Relaxed structures from a DFT study of Cr on Si's site at the Si core of the basal 30° Shockley partial in SiC (P63mc)

They can include metastable forms and reference structures, such as a clean host or a free molecule. Learned potentials proposed many of the starting structures, and made any amorphous part.

The defect in the dipole's cell (C448CrSi447, charge +1, net moment 3 μB), relaxed in r2SCAN:
896
Lattice="19.1785 -20.1684 -0.681 18.2296 20.1684 0.7312 0 0 12.3107" pbc="T T T"
C 20.71 -0.31 0.022
Si 11.868 0.266 0.049
Si 17.144 0.313 0.038
Si 20.817 -2.199 0.142
C 15.395 -0.329 0.092
C 17.273 -17.956 0.182
Si 20.837 -17.331 0.189
C 20.888 -15.441 0.244
C 20.897 -5.352 0.246
Si 19.104 -4.728 0.233
C 19.053 -2.832 0.164
C 24.445 -2.793 0.2
Si 15.491 -2.218 0.197
Si 26.23 -2.161 0.231
C 15.555 -15.432 0.278
Si 19.116 -14.807 0.254
C 19.142 -12.912 0.287
C 24.502 -12.926 0.312
Si 15.588 -12.284 0.322
Si 20.927 -12.289 0.289
C 15.593 -10.402 0.324
C 20.933 -10.397 0.302
Si 17.37 -9.77 0.301
Si 22.714 -9.764 0.323
C 17.362 -7.878 0.285
C 22.706 -7.861 0.318
Si 15.582 -7.259 0.3
Si 20.918 -7.244 0.286
C 15.562 -5.374 0.274
Si 13.781 -4.754 0.313
Si 24.475 -4.699 0.284
C 13.742 -2.861 0.278
Si 10.25 -2.317 0.337
C 13.808 -12.901 0.361
C 10.258 -10.39 0.427
C 26.288 -10.403 0.383
Si 12.038 -9.771 0.375
Si 28.071 -9.771 0.449
C 12.033 -7.891 0.357
Si 10.253 -7.283 0.418
Si 26.285 -7.217 0.392
C 10.249 -5.412 0.422
C 26.282 -5.301 0.361
C 28.067 -7.856 0.474
Si 8.479 -4.783 0.495
Si 29.895 -4.708 0.533
C 8.486 -2.905 0.534
C 31.672 -5.35 0.589
C 29.937 -2.805 0.582
Si 4.999 -2.22 0.647
Si 8.667 0.249 0.591
C 3.219 -2.844 0.661
Si 31.755 -2.193 0.672
C 5.074 -0.326 0.746
C 31.884 -0.295 0.803
Si 3.326 0.313 0.773
Si 35.425 0.323 0.826
Si 30.159 0.363 0.872
C 3.426 2.203 0.869
Si 7.051 2.788 0.936
C 8.848 2.115 0.988
C 30.216 2.252 1.005
Si 33.747 2.85 0.951
C 7.091 4.686 0.994
Si 5.304 5.338 0.961
Si 7.112 7.859 1.039
Si 28.498 2.964 1.143
Si 10.698 5.297 1.121
Si 32.024 5.381 1.064
C 10.691 7.212 1.123
C 28.49 4.819 1.158
Si 26.71 5.423 1.248
C 26.71 7.296 1.235
Si 12.473 7.853 1.205
Si 28.489 7.909 1.173
C 12.465 9.754 1.214
Si 24.926 10.402 1.229
C 24.929 12.282 1.223
Si 12.473 12.921 1.243
C 24.987 2.26 1.33
C 12.498 4.685 1.259
C 23.18 4.757 1.33
Si 16.076 5.351 1.33
Si 21.4 5.378 1.349
C 16.053 7.247 1.284
C 21.384 7.267 1.313
Si 17.827 7.878 1.306
Si 23.153 7.9 1.288
C 17.818 9.767 1.292
C 23.15 9.778 1.267
Si 14.249 10.39 1.26
Si 19.596 10.401 1.293
C 14.253 12.292 1.278
C 19.603 12.294 1.298
Si 17.828 12.916 1.306
Si 23.158 12.911 1.269
C 17.852 14.806 1.335
C 23.174 14.793 1.299
Si 16.082 15.438 1.332
Si 21.41 15.432 1.334
C 14.341 2.191 1.426
C 19.706 2.217 1.437
Si 12.524 2.787 1.356
Si 17.915 2.839 1.433
Si 23.209 2.873 1.385
C 17.866 4.728 1.363
C 16.131 17.335 1.39
Si 17.924 17.965 1.41
C 23.344 -0.296 1.541
Si 19.804 0.322 1.545
Si 25.065 0.371 1.49
C 18.004 19.86 1.488
C 18.059 -0.321 1.581
Si 14.452 0.3 1.604
C 19.932 -17.958 1.714
Si 18.171 -17.326 1.731
C 16.394 -2.845 1.735
C 21.731 -2.821 1.702
Si 18.149 -2.209 1.691
Si 23.499 -2.185 1.703
C 12.663 -0.35 1.697
C 18.217 -15.438 1.787
Si 16.451 -14.802 1.818
Si 21.794 -14.814 1.793
C 21.82 -12.915 1.826
Si 18.254 -12.288 1.831
Si 23.607 -12.294 1.849
C 18.261 -10.4 1.839
Si 20.04 -9.767 1.838
C 14.695 -7.879 1.847
C 20.031 -7.871 1.826
Si 18.248 -7.252 1.818
C 18.226 -5.363 1.783
C 23.581 -5.336 1.821
Si 16.441 -4.738 1.795
Si 21.78 -4.719 1.78
C 27.2 -2.727 1.836
Si 12.828 -2.233 1.809
C 16.472 -12.911 1.851
Si 12.926 -12.272 1.911
C 12.928 -10.396 1.905
C 23.61 -10.396 1.868
Si 14.703 -9.769 1.866
Si 25.394 -9.763 1.913
C 25.388 -7.849 1.92
Si 12.914 -7.264 1.884
Si 23.597 -7.234 1.862
C 12.894 -5.378 1.868
Si 11.114 -4.756 1.944
Si 27.189 -4.668 1.91
Si 9.365 -9.772 1.975
C 9.362 -7.897 1.962
Si 7.589 -7.274 2.022
Si 28.966 -7.228 2.03
C 7.598 -5.399 2.045
C 28.975 -5.318 2.044
C 11.067 -2.831 1.951
Si 5.838 -4.748 2.104
Si 7.665 -2.258 2.116
Si 29.049 -2.173 2.119
Si 32.581 -4.722 2.151
C 5.876 -2.855 2.161
C 32.628 -2.821 2.214
Si 2.349 -2.208 2.211
C 7.827 -0.366 2.194
Si 34.432 -2.2 2.255
C 2.42 -0.313 2.288
Si 0.669 0.32 2.309
Si 6.026 0.288 2.275
C 29.305 -0.309 2.369
C 34.517 -0.304 2.351
Si 32.762 0.334 2.383
C 6.126 2.176 2.442
Si 4.345 2.821 2.426
Cr 27.585 0.526 2.507
C 32.847 2.222 2.483
C 4.395 4.714 2.484
Si 9.781 2.728 2.619
Si 31.102 2.871 2.556
C 9.792 4.646 2.625
C 31.127 4.754 2.607
Si 8.002 5.309 2.558
C 8.009 7.222 2.583
C 27.614 2.422 2.703
Si 29.373 5.42 2.693
C 29.377 7.295 2.702
Si 9.793 7.848 2.651
C 9.788 9.756 2.678
Si 11.57 10.391 2.743
Si 25.83 2.928 2.841
C 25.823 4.797 2.808
Si 13.395 5.33 2.8
C 13.376 7.232 2.76
C 24.042 7.285 2.825
Si 15.154 7.867 2.811
Si 20.492 7.888 2.849
Si 25.817 7.907 2.78
C 15.144 9.761 2.806
C 20.486 9.772 2.83
C 25.816 9.778 2.76
Si 16.925 10.396 2.828
Si 22.262 10.405 2.811
C 11.569 12.301 2.768
C 16.931 12.293 2.84
C 22.268 12.292 2.811
Si 15.153 12.916 2.827
Si 20.495 12.916 2.838
C 11.608 2.137 2.898
C 22.352 2.231 2.943
C 15.192 4.715 2.87
C 20.526 4.738 2.9
Si 18.743 5.363 2.894
Si 24.047 5.404 2.854
C 18.721 7.257 2.852
C 15.176 14.81 2.856
C 20.516 14.803 2.867
Si 18.75 15.437 2.883
C 18.795 17.331 2.939
C 17.038 2.207 2.982
Si 15.239 2.825 2.954
Si 20.571 2.851 2.962
C 15.404 -0.333 3.136
C 20.697 -0.312 3.103
C 25.934 -0.29 3.059
Si 17.149 0.312 3.095
Si 22.438 0.337 3.066
C 19.049 -2.834 3.244
Si 20.811 -2.201 3.221
C 17.271 -17.955 3.259
Si 20.839 -17.332 3.265
C 20.889 -15.441 3.321
Si 19.117 -14.807 3.331
C 15.563 -5.375 3.348
C 20.895 -5.354 3.325
Si 19.103 -4.729 3.312
C 13.743 -2.866 3.334
C 24.432 -2.803 3.277
Si 15.491 -2.221 3.261
Si 26.214 -2.145 3.311
Si 11.793 0.256 3.297
C 15.554 -15.432 3.355
C 13.807 -12.901 3.439
C 19.142 -12.912 3.365
C 24.5 -12.923 3.39
Si 15.588 -12.284 3.397
Si 20.927 -12.289 3.366
C 15.593 -10.401 3.398
C 20.932 -10.397 3.379
Si 17.37 -9.77 3.378
Si 22.714 -9.765 3.401
C 12.034 -7.891 3.434
C 17.363 -7.878 3.361
C 22.705 -7.863 3.397
Si 15.583 -7.259 3.377
Si 20.917 -7.245 3.364
C 26.279 -5.303 3.439
Si 13.783 -4.756 3.385
Si 24.471 -4.703 3.363
C 10.257 -10.388 3.505
C 26.288 -10.403 3.461
Si 12.038 -9.771 3.451
Si 28.071 -9.77 3.526
Si 10.253 -7.284 3.486
Si 26.284 -7.218 3.47
C 10.248 -5.415 3.492
C 28.067 -7.856 3.551
Si 8.476 -4.789 3.584
Si 29.891 -4.701 3.618
C 8.475 -2.916 3.645
Si 10.229 -2.315 3.598
C 31.67 -5.347 3.667
C 3.22 -2.843 3.733
C 29.927 -2.797 3.678
Si 5 -2.22 3.717
Si 31.744 -2.185 3.759
C 5.083 -0.326 3.789
Si 3.33 0.313 3.829
Si 8.594 0.263 3.84
C 31.848 -0.288 3.91
Si 35.424 0.323 3.903
C 3.429 2.203 3.943
Si 30.09 0.366 3.97
Si 7.037 2.803 4.021
Si 33.745 2.85 4.028
Si 5.301 5.343 4.04
C 8.813 2.139 4.085
C 30.203 2.25 4.095
C 7.083 4.696 4.073
Si 32.023 5.38 4.141
Si 7.112 7.859 4.117
C 10.219 -0.505 4.161
Si 28.478 2.945 4.237
C 28.488 4.814 4.249
Si 10.7 5.297 4.196
C 10.691 7.212 4.199
C 12.504 4.689 4.33
Si 26.711 5.423 4.327
C 26.709 7.298 4.313
Si 12.473 7.852 4.282
Si 28.488 7.91 4.251
C 12.465 9.754 4.292
C 23.15 9.779 4.345
Si 14.249 10.39 4.338
Si 24.926 10.403 4.306
C 24.929 12.283 4.3
Si 12.472 12.923 4.321
Si 23.159 12.911 4.345
C 24.986 2.26 4.408
Si 12.537 2.797 4.427
C 17.864 4.726 4.441
C 23.179 4.757 4.408
Si 16.075 5.35 4.408
Si 21.4 5.378 4.426
C 16.052 7.246 4.362
C 21.383 7.268 4.39
Si 17.827 7.878 4.384
Si 23.152 7.901 4.366
C 17.818 9.767 4.37
Si 19.596 10.401 4.371
C 14.252 12.293 4.356
C 19.603 12.294 4.376
Si 17.828 12.916 4.384
C 17.852 14.806 4.413
C 23.174 14.793 4.372
Si 16.082 15.439 4.409
Si 21.41 15.433 4.409
C 14.358 2.192 4.498
C 19.703 2.216 4.517
Si 17.913 2.837 4.512
Si 23.213 2.872 4.462
C 16.131 17.335 4.467
Si 17.923 17.965 4.487
C 23.332 -0.294 4.62
Si 19.794 0.321 4.626
Si 25.065 0.365 4.557
C 18.002 19.86 4.565
C 18.041 -0.32 4.663
Si 14.537 0.299 4.667
C 19.935 -17.959 4.79
Si 18.172 -17.327 4.807
C 16.383 -2.842 4.814
C 21.726 -2.823 4.78
Si 18.141 -2.209 4.77
Si 23.492 -2.182 4.778
C 12.848 -0.366 4.753
C 18.218 -15.438 4.864
Si 16.45 -14.802 4.895
Si 21.791 -14.81 4.871
C 16.472 -12.91 4.928
C 21.818 -12.913 4.904
Si 18.254 -12.287 4.909
Si 23.607 -12.294 4.927
C 18.26 -10.4 4.916
C 23.61 -10.396 4.947
Si 14.709 -9.774 4.943
Si 20.039 -9.767 4.916
C 14.706 -7.891 4.925
C 20.03 -7.871 4.904
Si 18.246 -7.252 4.896
Si 23.596 -7.235 4.94
C 12.928 -5.417 4.945
C 18.222 -5.363 4.862
C 23.579 -5.339 4.901
Si 16.435 -4.736 4.873
Si 21.779 -4.72 4.858
C 27.188 -2.735 4.91
Si 12.874 -2.26 4.883
Si 12.927 -12.268 4.989
C 12.93 -10.393 4.983
Si 25.394 -9.762 4.991
C 9.365 -7.889 5.04
C 25.388 -7.849 4.998
Si 12.931 -7.284 4.961
Si 11.154 -4.836 5.018
Si 27.185 -4.665 4.987
C 11.168 -3.007 5.021
Si 9.366 -9.768 5.053
Si 7.588 -7.276 5.101
Si 28.965 -7.228 5.108
C 7.59 -5.404 5.125
C 28.971 -5.32 5.123
Si 5.829 -4.755 5.182
Si 32.583 -4.723 5.227
C 5.843 -2.869 5.24
Si 7.602 -2.25 5.198
Si 29.015 -2.15 5.21
C 32.633 -2.824 5.288
Si 2.356 -2.208 5.288
Si 34.434 -2.2 5.331
C 7.615 -0.357 5.294
C 2.438 -0.312 5.364
C 34.524 -0.304 5.425
Si 0.677 0.319 5.385
Si 5.929 0.304 5.366
C 29.147 -0.259 5.483
Si 32.773 0.335 5.451
C 6.102 2.189 5.522
Si 4.335 2.833 5.506
C 32.849 2.224 5.56
Si 31.102 2.871 5.628
C 4.389 4.722 5.562
Si 8.003 5.31 5.634
Si 9.8 2.741 5.686
C 9.798 4.654 5.701
C 31.129 4.756 5.685
C 8.009 7.222 5.661
Si 9.794 7.848 5.729
C 27.587 2.375 5.78
Si 29.377 5.43 5.765
C 13.375 7.23 5.839
C 29.379 7.302 5.779
C 9.788 9.755 5.755
C 25.817 9.781 5.837
Si 11.57 10.392 5.821
C 11.569 12.302 5.845
C 10.245 -0.514 5.9
Si 25.832 2.935 5.911
C 25.821 4.8 5.884
Si 13.393 5.327 5.881
Si 24.048 5.406 5.929
C 18.722 7.257 5.93
C 24.042 7.287 5.902
Si 15.154 7.866 5.889
Si 20.493 7.888 5.927
Si 25.817 7.909 5.857
C 15.144 9.76 5.883
C 20.486 9.772 5.908
Si 16.925 10.395 5.906
Si 22.262 10.406 5.888
C 16.931 12.292 5.917
C 22.269 12.294 5.888
Si 15.153 12.916 5.904
Si 20.496 12.917 5.915
C 15.178 14.809 5.933
C 20.518 14.804 5.945
C 11.639 2.155 5.957
C 22.356 2.231 6.024
Si 15.235 2.824 6.035
Si 20.574 2.85 6.041
C 15.19 4.714 5.951
C 20.528 4.738 5.978
Si 18.744 5.363 5.972
Si 18.751 15.438 5.96
C 18.798 17.332 6.016
C 25.94 -0.286 6.083
Si 22.441 0.337 6.141
Si 27.582 0.556 6.133
C 17.036 2.207 6.064
C 15.397 -0.329 6.248
C 20.7 -0.312 6.184
Si 11.869 0.266 6.204
Si 17.146 0.313 6.195
C 17.272 -17.955 6.336
Si 20.837 -17.331 6.344
C 19.049 -2.834 6.321
Si 20.811 -2.201 6.299
C 15.555 -15.432 6.433
C 20.888 -15.441 6.399
Si 19.116 -14.807 6.409
C 19.142 -12.912 6.442
Si 20.927 -12.289 6.444
C 17.363 -7.877 6.441
Si 20.917 -7.245 6.442
C 15.563 -5.374 6.429
C 20.895 -5.354 6.403
Si 19.103 -4.729 6.389
Si 24.469 -4.701 6.439
C 13.742 -2.861 6.433
C 24.427 -2.802 6.352
Si 15.491 -2.218 6.353
Si 26.201 -2.143 6.368
C 13.807 -12.9 6.517
C 24.502 -12.926 6.467
Si 15.588 -12.284 6.477
C 15.594 -10.401 6.479
C 20.932 -10.397 6.457
C 26.288 -10.403 6.539
Si 12.038 -9.771 6.53
Si 17.371 -9.77 6.457
Si 22.714 -9.764 6.479
C 12.034 -7.89 6.512
C 22.705 -7.862 6.476
Si 15.583 -7.259 6.455
Si 26.284 -7.216 6.548
C 26.278 -5.301 6.518
Si 13.782 -4.754 6.468
Si 10.25 -2.317 6.493
C 10.258 -10.388 6.583
Si 28.071 -9.77 6.604
C 28.066 -7.855 6.629
Si 10.253 -7.283 6.573
C 10.25 -5.412 6.577
C 31.672 -5.348 6.744
Si 8.479 -4.783 6.651
Si 29.895 -4.7 6.69
C 8.486 -2.905 6.69
C 29.937 -2.798 6.743
Si 8.667 0.249 6.746
C 3.219 -2.843 6.816
Si 4.999 -2.22 6.803
Si 31.754 -2.191 6.829
C 5.074 -0.326 6.901
Si 3.326 0.313 6.927
C 31.879 -0.294 6.971
Si 35.425 0.323 6.978
Si 30.147 0.351 7.037
C 3.426 2.204 7.024
C 8.848 2.115 7.144
Si 7.051 2.788 7.091
Si 33.746 2.85 7.103
C 7.091 4.686 7.149
Si 5.304 5.338 7.117
C 30.204 2.247 7.167
Si 32.023 5.381 7.217
Si 7.112 7.859 7.194
Si 28.485 2.978 7.293
C 28.492 4.83 7.318
Si 10.698 5.297 7.277
C 10.691 7.212 7.278
Si 28.489 7.91 7.329
C 12.498 4.685 7.415
Si 26.711 5.427 7.4
C 16.053 7.247 7.44
C 26.709 7.3 7.39
Si 12.473 7.853 7.36
Si 23.153 7.9 7.443
C 12.465 9.755 7.369
C 17.818 9.767 7.448
C 23.15 9.778 7.423
Si 14.249 10.39 7.415
Si 19.596 10.401 7.448
Si 24.926 10.402 7.384
C 14.253 12.292 7.433
C 24.929 12.282 7.379
Si 12.473 12.922 7.398
Si 23.159 12.911 7.425
C 24.999 2.255 7.486
Si 12.524 2.787 7.511
Si 23.22 2.87 7.54
C 17.866 4.727 7.519
C 23.183 4.755 7.485
Si 16.077 5.351 7.486
Si 21.402 5.376 7.504
C 21.384 7.266 7.468
Si 17.828 7.878 7.461
C 19.603 12.294 7.454
Si 17.828 12.916 7.461
C 17.852 14.806 7.49
C 23.174 14.793 7.454
Si 16.082 15.439 7.486
Si 21.41 15.432 7.489
C 16.131 17.335 7.544
Si 25.071 0.358 7.622
C 14.341 2.191 7.582
C 19.707 2.217 7.595
Si 17.916 2.839 7.59
Si 17.924 17.965 7.564
C 18.003 19.86 7.641
C 18.06 -0.321 7.742
C 23.345 -0.297 7.706
Si 19.805 0.322 7.706
Si 18.149 -2.209 7.849
Si 14.452 0.3 7.76
C 19.933 -17.958 7.868
Si 18.171 -17.326 7.884
C 18.217 -15.438 7.942
Si 21.794 -14.814 7.948
C 18.225 -5.363 7.94
Si 21.78 -4.719 7.936
C 16.394 -2.845 7.892
C 21.729 -2.822 7.86
Si 23.497 -2.184 7.857
C 12.664 -0.351 7.852
Si 16.451 -14.801 7.972
C 16.473 -12.91 8.006
C 21.82 -12.915 7.981
Si 18.254 -12.287 7.987
Si 23.607 -12.294 8.004
C 18.261 -10.4 7.994
C 23.61 -10.396 8.024
Si 14.704 -9.768 8.021
Si 20.04 -9.767 7.994
C 14.695 -7.879 8.003
C 20.031 -7.871 7.982
Si 12.914 -7.264 8.039
Si 18.248 -7.252 7.974
Si 23.597 -7.233 8.019
C 12.894 -5.378 8.024
C 23.581 -5.335 7.98
Si 16.441 -4.738 7.951
C 27.206 -2.72 7.979
Si 12.828 -2.233 7.965
Si 12.927 -12.27 8.067
C 12.928 -10.395 8.061
Si 9.365 -9.771 8.131
Si 25.394 -9.762 8.069
C 9.362 -7.897 8.118
C 25.387 -7.848 8.076
Si 11.114 -4.756 8.1
Si 27.19 -4.659 8.06
C 11.067 -2.831 8.107
Si 7.589 -7.274 8.178
Si 28.966 -7.227 8.184
C 7.598 -5.399 8.2
C 28.975 -5.318 8.199
Si 5.838 -4.748 8.259
Si 32.583 -4.724 8.305
C 5.876 -2.855 8.316
Si 7.665 -2.258 8.271
Si 29.052 -2.164 8.283
C 7.827 -0.366 8.349
C 32.633 -2.824 8.367
Si 2.349 -2.207 8.366
Si 34.435 -2.201 8.409
C 2.42 -0.313 8.443
Si 6.026 0.288 8.43
C 34.526 -0.305 8.505
Si 0.669 0.32 8.463
Si 32.774 0.333 8.533
Si 27.645 0.553 8.508
C 29.281 -0.292 8.583
C 6.126 2.175 8.597
C 32.851 2.222 8.636
Si 4.345 2.821 8.581
C 4.395 4.714 8.639
Si 31.106 2.87 8.703
Si 8.002 5.309 8.713
C 8.009 7.222 8.739
Si 9.781 2.728 8.774
C 9.792 4.646 8.78
C 31.129 4.754 8.762
Si 29.376 5.425 8.846
Si 9.793 7.849 8.807
C 9.788 9.756 8.833
C 27.625 2.371 8.862
C 13.376 7.232 8.915
C 29.378 7.298 8.86
Si 25.818 7.907 8.935
C 25.816 9.778 8.916
Si 11.57 10.391 8.898
C 11.57 12.301 8.923
Si 25.855 2.927 8.986
C 15.192 4.715 9.025
C 25.83 4.794 8.96
Si 13.395 5.33 8.956
Si 18.744 5.363 9.05
Si 24.054 5.402 9.006
C 18.722 7.257 9.008
C 24.044 7.283 8.98
Si 15.154 7.867 8.966
Si 20.493 7.887 9.004
C 15.144 9.76 8.961
C 20.486 9.772 8.986
Si 16.926 10.395 8.983
Si 22.262 10.405 8.966
C 16.932 12.293 8.995
C 22.268 12.292 8.966
Si 15.153 12.915 8.982
Si 20.495 12.916 8.993
C 15.178 14.809 9.01
C 20.516 14.803 9.022
Si 18.75 15.437 9.038
C 11.607 2.137 9.053
C 17.038 2.207 9.137
C 22.36 2.231 9.1
Si 15.238 2.825 9.109
Si 20.575 2.85 9.118
C 20.529 4.737 9.056
C 18.795 17.331 9.093
C 26.072 -0.243 9.186
Si 22.454 0.339 9.224
C 15.404 -0.333 9.292
C 20.71 -0.31 9.268
Si 17.148 0.312 9.252
C 17.274 -17.955 9.413
Si 20.839 -17.332 9.42
C 19.053 -2.832 9.402
C 24.451 -2.786 9.427
Si 15.491 -2.221 9.418
Si 20.816 -2.199 9.379
Si 26.237 -2.126 9.448
C 15.556 -15.431 9.51
C 20.889 -15.441 9.477
Si 19.117 -14.807 9.487
C 19.142 -12.912 9.52
C 24.5 -12.923 9.545
Si 20.927 -12.289 9.522
C 20.933 -10.397 9.535
Si 17.371 -9.77 9.534
C 17.362 -7.878 9.517
Si 15.583 -7.259 9.532
Si 20.918 -7.244 9.52
C 15.563 -5.374 9.504
C 20.896 -5.352 9.482
Si 13.783 -4.756 9.541
Si 19.104 -4.728 9.468
Si 24.478 -4.693 9.515
C 13.743 -2.866 9.49
Si 11.792 0.256 9.452
C 13.809 -12.9 9.594
Si 15.589 -12.284 9.553
C 15.594 -10.401 9.554
C 26.288 -10.403 9.616
Si 12.038 -9.771 9.607
Si 22.714 -9.764 9.557
C 12.034 -7.891 9.589
C 22.706 -7.861 9.553
Si 10.253 -7.284 9.641
Si 26.285 -7.216 9.624
C 10.248 -5.415 9.648
C 26.283 -5.3 9.592
C 10.257 -10.388 9.661
Si 28.071 -9.77 9.681
C 28.067 -7.856 9.705
Si 8.476 -4.789 9.739
C 31.673 -5.351 9.822
Si 29.896 -4.708 9.77
C 8.474 -2.916 9.801
C 29.94 -2.807 9.828
Si 10.229 -2.315 9.753
C 3.22 -2.843 9.888
Si 5 -2.22 9.872
Si 31.757 -2.191 9.913
C 5.083 -0.326 9.944
Si 3.33 0.313 9.985
Si 8.594 0.263 9.995
C 31.878 -0.294 10.064
Si 35.43 0.323 10.057
Si 30.143 0.361 10.108
C 3.429 2.203 10.099
C 8.813 2.139 10.24
C 30.22 2.243 10.25
Si 7.037 2.803 10.176
Si 33.749 2.851 10.18
C 7.083 4.696 10.228
Si 5.301 5.343 10.195
C 10.218 -0.506 10.316
Si 32.026 5.382 10.294
Si 7.112 7.859 10.272
Si 28.502 2.942 10.365
C 28.49 4.804 10.402
Si 10.7 5.297 10.351
C 10.691 7.212 10.354
Si 12.473 7.852 10.438
Si 28.489 7.911 10.407
C 12.465 9.754 10.447
C 12.504 4.689 10.486
Si 26.714 5.419 10.478
C 16.052 7.246 10.517
C 21.385 7.267 10.546
C 26.711 7.294 10.469
Si 17.827 7.878 10.539
Si 23.154 7.9 10.52
C 17.818 9.767 10.525
C 23.15 9.777 10.5
Si 14.249 10.39 10.493
Si 19.596 10.401 10.526
Si 24.927 10.402 10.461
C 14.254 12.292 10.511
C 19.603 12.294 10.532
C 24.929 12.283 10.455
Si 12.474 12.92 10.476
Si 17.828 12.916 10.539
Si 23.159 12.911 10.5
C 23.174 14.793 10.527
C 25.005 2.268 10.559
Si 12.537 2.797 10.582
Si 23.22 2.873 10.615
C 17.865 4.726 10.596
C 23.184 4.756 10.562
Si 16.075 5.35 10.563
Si 21.403 5.377 10.581
C 17.853 14.806 10.568
Si 16.083 15.438 10.565
Si 21.41 15.433 10.564
C 16.133 17.334 10.622
Si 17.925 17.964 10.642
Si 25.124 0.391 10.679
C 14.357 2.192 10.653
C 19.704 2.216 10.671
Si 17.913 2.837 10.667
C 18.006 19.86 10.721
C 18.043 -0.319 10.819
C 23.391 -0.288 10.78
Si 14.536 0.299 10.822
Si 19.796 0.322 10.782
C 19.935 -17.959 10.946
C 21.741 -2.817 10.936
Si 18.142 -2.208 10.926
Si 23.513 -2.18 10.932
C 12.848 -0.366 10.909
Si 18.172 -17.328 10.963
C 18.218 -15.438 11.02
Si 21.791 -14.81 11.027
C 18.222 -5.362 11.017
Si 16.436 -4.736 11.029
Si 21.784 -4.716 11.013
C 16.384 -2.841 10.97
Si 12.873 -2.26 11.038
Si 16.451 -14.802 11.05
C 16.472 -12.91 11.084
C 21.818 -12.913 11.059
Si 12.927 -12.27 11.144
Si 18.254 -12.288 11.064
Si 23.607 -12.294 11.082
C 12.929 -10.395 11.138
C 18.26 -10.4 11.072
C 23.611 -10.396 11.102
Si 14.709 -9.774 11.099
Si 20.039 -9.767 11.071
Si 25.394 -9.762 11.146
C 14.706 -7.892 11.08
C 20.03 -7.87 11.059
Si 12.93 -7.284 11.117
Si 18.246 -7.251 11.051
Si 23.598 -7.232 11.095
C 12.928 -5.417 11.101
C 23.585 -5.332 11.055
Si 27.189 -4.668 11.138
C 27.199 -2.732 11.063
Si 9.366 -9.768 11.209
C 9.365 -7.89 11.196
C 25.389 -7.847 11.153
Si 11.154 -4.836 11.174
C 11.168 -3.007 11.176
Si 7.588 -7.276 11.257
Si 28.966 -7.231 11.262
C 7.59 -5.404 11.28
C 28.973 -5.323 11.276
Si 5.829 -4.754 11.337
Si 32.585 -4.726 11.383
C 5.843 -2.869 11.396
C 32.637 -2.827 11.444
Si 2.356 -2.208 11.444
Si 7.602 -2.25 11.353
Si 29.029 -2.176 11.351
C 7.615 -0.357 11.45
Si 34.438 -2.201 11.487
C 2.439 -0.312 11.52
Si 0.678 0.319 11.541
Si 5.929 0.304 11.521
C 29.182 -0.274 11.602
C 34.534 -0.306 11.582
Si 32.79 0.336 11.603
C 6.101 2.189 11.678
C 32.858 2.224 11.714
Si 4.335 2.832 11.661
C 4.389 4.721 11.718
Si 9.8 2.741 11.842
Si 31.116 2.876 11.78
C 31.133 4.757 11.838
Si 8.003 5.31 11.79
C 8.009 7.222 11.816
C 27.601 2.349 11.932
C 9.798 4.654 11.857
Si 29.379 5.426 11.918
C 29.379 7.297 11.934
Si 9.794 7.848 11.884
C 9.788 9.755 11.91
C 25.828 4.792 12.041
Si 13.393 5.326 12.036
C 13.374 7.23 11.994
Si 15.154 7.866 12.044
Si 25.819 7.908 12.013
C 15.144 9.76 12.038
C 25.817 9.78 11.993
Si 11.57 10.391 11.976
Si 22.262 10.405 12.043
C 11.57 12.3 12.001
C 22.269 12.293 12.044
C 10.244 -0.514 12.055
Si 27.64 0.546 12.062
C 11.638 2.155 12.113
Si 25.829 2.931 12.075
C 15.19 4.714 12.106
C 20.528 4.738 12.132
Si 18.744 5.363 12.127
Si 24.051 5.403 12.085
C 18.722 7.257 12.085
C 24.045 7.284 12.058
Si 20.493 7.888 12.082
C 20.486 9.772 12.063
Si 16.925 10.395 12.061
C 16.932 12.292 12.073
Si 15.154 12.914 12.059
Si 20.496 12.917 12.071
C 15.179 14.808 12.088
C 20.518 14.804 12.1
Si 18.751 15.437 12.116
C 17.035 2.207 12.219
C 22.359 2.232 12.174
Si 15.234 2.824 12.19
Si 20.574 2.851 12.194
C 18.798 17.332 12.172
C 26.034 -0.269 12.3
Si 22.454 0.34 12.29
